Simulation summary

When Nb1 Rh9 Ta2 (P-3m1) is calculated with PET-OMat-S (machine-learned potential), the E_form is -0.57 eV per atom.
We ran TPSS on Ag1 Pt1 Ru1 Ti1 (Pmmm) and found that its E_form is -0.29 eV per atom.
When Pb4 S5 Zn1 (I-4m2) is calculated with DFT (PBEsol), the E_form is -0.35 eV per atom.
We ran r2SCAN meta-GGA on Ca1 Cd3 O4 (Pmmm) and found that its E_form is -1.76 eV per atom.
When Cr1 Mn1 S6 Ta1 (Cm) is calculated with HSE06 hybrid DFT (remark: doubtful: it includes the strain energy of another functional's geometry), the E_form is -0.87 eV per atom.
When C6 K2 Ru1 Ti1 (Fm-3m) is calculated with r2SCAN+D3(BJ)-ATM, the E_form is 1.52 eV per atom.
We ran TM on As2 La1 Sb2 Sr1 (Amm2) (remark: doubtful: it includes the strain energy of another functional's geometry) and found that its E_form is -0.95 eV per atom.
When Ba4MgAl (P4/mmm) is calculated with DFT (PBEsol), the E_form is -0.07 eV per atom.
When Cd1 Mg1 O4 V1 (Cm) is calculated with r2SCAN+D3(BJ), the E_form is -2.23 eV per atom.
When Al2 B1 Pt6 (Fm-3m) is calculated with HSE06 hybrid DFT (remark: doubtful: it includes the strain energy of another functional's geometry), the E_form is -0.73 eV per atom.
We ran LAK on V3CN2 (Amm2) (remark: doubtful: it includes the strain energy of another functional's geometry) and found that its E_form is -0.75 eV per atom.
When Ge3 Sn1 (Cmcm) is calculated with r2SCAN meta-GGA, the E_form is 0.04 eV per atom.
We ran revTPSS on Ru1 Y2 Zn1 (P4/mmm) and found that its E_form is -0.34 eV per atom.
When Mg3 S8 Zn5 (P3m1) is calculated with r2SCAN+D3(BJ)+SOC (remark: doubtful: it includes the strain energy of another functional's geometry), the E_form is -1.27 eV per atom.
We ran r2SCAN meta-GGA on Si2 W1 Zr1 (P21/m) and found that its E_form is -0.41 eV per atom.
We ran r2SCAN+rVV10 on LaIr2GeSi (I4mm) and found that its E_form is -1.02 eV per atom.